Computed values

We ran harmonic transition-state theory on optB88-vdW//rev-vdW-DF2 on the reaction TiCpCl3* + H* → TiCl3* + CpH* on Si/Ti-terminated Ti5Si3(0001) (remark: the same calculation in rev-vdW-DF2 missed its lab check on barriers; the program warned about an electronic state; a much lower path may exist; DFT didn't follow the whole path) and found that its log10 of the forward rate constant in s⁻¹ (200 °C, per site at unit coverages) is -14.0, its log10 of the forward rate constant in s⁻¹ (300 °C, per site at unit coverages) is -9.2, its log10 of the forward rate constant in s⁻¹ (400 °C, per site at unit coverages) is -5.8 and its log10 of the backward rate constant in s⁻¹ (300 °C, per site at unit coverages) is -11.6.